DFT results

Within PBE+D3(BJ), Cs5RbBr6 in P-3m1 is found to have an atomic volume of 47.3 Å^3/atom.

MgZnO2 in Cm (Cm order with 50% unlike pairs) was studied in MACE-MPA-0 (machine-learned potential), where its atomic volume equals 12.3 Å^3/atom.

HfZrTi2S8 in Pm was studied in PBEsol+U, where its electron effective mass equals 0.45 m₀.

HfNbO4 in P-4m2 was studied in PBE+rVV10L, where its density of electronic states g(E) within roughly 0.2 eV on either side of the Fermi level equals 0.683 states/eV per atom.

La2CoAlO6 in P4/mmm (+2% biaxial strain in the (100) plane) was studied in GGA-PBE, where its ΔE vs. the undeformed cell equals 10.15 meV/atom and its average of the two in-plane principal stresses (tension taken as positive) equals 7.230 GPa.

Mo2SeTe3 in P3m1 (+1% uniaxial strain along [11-20]) was studied in PET-MAD-S 1.6+D3(BJ) (machine-learned potential) (remark: without LO-TO splitting), where its highest phonon wavenumber at q = 0 (without LO–TO splitting) equals 312 cm-1.

NaLiSe in P4/nmm was studied in GGA-PBEsol, where its hole effective mass m_h* harmonically averaged over directions equals 0.739 m₀, its polycrystalline shear modulus in the Voigt-Reuss-Hill approximation equals 18.87 GPa, its VRH-averaged elastic modulus E equals 46.75 GPa, its C11 equals 53.50 GPa and its C12 equals 18.52 GPa.

Within GGA-PBEsol, MgCdSe2 in Amm2 is found to have a theoretical density of 4.503 g/cc, a mean nearest-neighbor separation of 2.589 Å, a unit-cell parameter a of 8.504 Å, a b of 8.504 Å and a length of lattice vector c of 12.02 Å.

AlB2P2Sb in P3m1 (at 10 GPa) was studied in PBE+D3(BJ), where its atomic volume equals 15.3 Å^3/atom.

KScZr2O6 in Pmm2 was studied in MACE-MPA-0 (machine-learned potential) (remark: without LO-TO splitting), where its highest phonon wavenumber at q = 0 (without LO–TO splitting) equals 734 cm-1.

Within PBE+D3(BJ), Cd2As2O5 in P-3m1 is found to have an atomic volume of 13.2 Å^3/atom.

Within GLLB-SC, CSi9 in I-4 is found to have a hole effective mass m_h* harmonically averaged over directions of 0.371 m₀.